Calculated properties

When the gas-phase dissociative electron attachment e⁻ + Mo(NtBu)Br → MoBr + NtBu⁻ is calculated with PBE0-D3(BJ)//ωB97X-D3(BJ) (remark: not checked against measurements), the thermochemical threshold at 0 K is 4.24 eV. We ran CCSD(T)//ωB97X-D3(BJ) on the gas-phase dissociative ionization e⁻ + BF → B⁺ + F + 2 e⁻ (remark: not checked against measurements) and found that its thermochemical threshold at 0 K is 15.99 eV.